Simulation summary

| formula | symmetry | case | method | remark | result |
|---|---|---|---|---|---|
| beta-silver metavanadate | #8 | Si incorporated on the vanadium sublattice, on the 2a site, fractional coordinates 0.87, 0, 0.3 | r2SCAN with HSE06 band edges | - | unpaired electrons (charge +1) 0.00; unpaired electrons (charge 0) 1; unpaired electrons (charge -1) 0.00 |
| KHfS2F | P21/m | N on S's site, site 2e at 0.68 0.25 0.97 | r2SCAN with HSE06 band edges | further charges may be stable | unpaired electrons (charge +3) 0.00; unpaired electrons (charge +1) 0.00; unpaired electrons (charge 0) 1; unpaired electrons (charge -1) 0.00 |
| MgO (magnesia) | - | Fe interstitial | r2SCAN with HSE06 band edges | further charges may be stable | unpaired electrons (charge +3) 5; unpaired electrons (charge +2) 4; unpaired electrons (charge +1) 3; unpaired electrons (charge 0) 2 |
| ordered W0.875Mo0.125Se2 | #187 | Re incorporated on the Mo sublattice | r2SCAN+rVV10 with HSE06 band edges | - | unpaired electrons (charge +1) 0.00; unpaired electrons (charge 0) 1; unpaired electrons (charge -1) 0.00 |
| Zn2TaN3 | Cmc21 | W on Ta's site | r2SCAN with HSE06 band edges | - | unpaired electrons (charge +1) 0.00; unpaired electrons (charge 0) 1; unpaired electrons (charge -1) 0.00 |
| Ga2GeSe | #122 | Ge self-interstitial | r2SCAN with HSE06 band edges | - | unpaired electrons (charge +2) 0.00; unpaired electrons (charge +1) 1; unpaired electrons (charge 0) 0.00; unpaired electrons (charge -2) 0.00 |
| As2CuGa3Te2 | #115 | Te vacancy | r2SCAN+rVV10 with HSE06 band edges | further charges may be stable | unpaired electrons (charge -1) 1; unpaired electrons (charge -2) 0.00 |
| sinoite (disilicon dinitride oxide) | - | Al incorporated on the Si sublattice | r2SCAN with HSE06 band edges | further charges may be stable | unpaired electrons (charge 0) 1; unpaired electrons (charge -1) 0.00 |
| rhombohedral germanium monotelluride | - | Rh incorporated on the Ge sublattice | r2SCAN+rVV10 with HSE06 band edges | further charges may be stable | unpaired electrons (charge 0) 1; unpaired electrons (charge -3) 0.00 |
| MgHg3Se4 | P-43m | interstitial Se | r2SCAN+rVV10 with HSE06 band edges | further charges may be stable | unpaired electrons (charge +4) 0.00; unpaired electrons (charge +2) 0.00; unpaired electrons (charge +1) 1; unpaired electrons (charge 0) 0.00 |
| O3-NaO2Rh | - | Ca incorporated on the Na sublattice | r2SCAN with HSE06 band edges | further charges may be stable | unpaired electrons (charge +1) 0.00; unpaired electrons (charge 0) 1 |
| Ag2BeGeS4 | I-4 | Sb on Ge's site | r2SCAN with HSE06 band edges | - | unpaired electrons (charge +1) 0.00; unpaired electrons (charge 0) 1; unpaired electrons (charge -1) 0.00 |